Simulation summary

formula & system & functional & remark & energy of adsorption, negative when adsorption is favorable [eV] \\
\hline
trimethyl(pyrrolidino)silane adsorbed on amorphous SiO2 with 4.1 Si-CH3 per nm² & non-dissociative adsorption, θ = 0.69 nm⁻² & rev-vdW-DF2//r2SCAN+rVV10 & not checked against measurements; one small patch, and a learned potential made the glass & -0.61 \\